Calculated properties

Task: estimate the r²SCAN result for Br2 F2 K1 Rb1 in Cmmm, no. 65 (superlattice period 1 + 1).
Answer: volume 25.3 Å³ per atom

Task: estimate the r²SCAN result for Ni1 Ru1 Si2 Sr1 in I-4m2, no. 119.
Answer: density of states within about 0.4 eV of the Fermi level 0.396 states/eV per atom

Q: What does HSE06 give for BaPtGaSnGe in Aem2 (1 + 1 superlattice)?
A: The energy of formation is -0.73 eV per atom.

Q: What does BEEF-vdW give for La2PdPtGa2N2 in P21/m (2 + 2 superlattice)?
A: The energy of formation is -0.95 eV per atom.